Computed values

PBEsol gives Ba₂LiAuAs₂ [P6̄m2] a formation energy from the elements of -0.97 eV/atom.
PET-OMAD-S (machine-learned potential) gives Ge5Si3 [R3m] (-1.2% uniaxial strain along [11-20]) a minimum optical phonon frequency ω_min at the Γ point (imaginary modes negative) of 53.20 cm-1.
HSEsol gives Cu2InGaTe4 [I-4] (at 8 GPa) an average volume per atom of 25.1 Å³ per atom.
HSE03 predicts that TiAg [Pmma] (+2.4% biaxial strain in (010), no Poisson relaxation) has an average DOS within approximately ±0.2 eV of the Fermi level of 0.673 states/eV per atom, a near-EF spin polarization of -3.11 %, a highest spin magnetic moment among all atomic sites of 1.335 μ_B and an average in-plane normal stress (+ tensile, − compressive) of 5.189 GPa.